DFT results

Formula	Space group	Method	Computed band gap [eV]
Ba3GaO5	I4/mcm, tetragonal	HSE06	0.0
Zn3Al2S6	R3, rhombohedral	G0W0 with spin-orbit coupling	4.3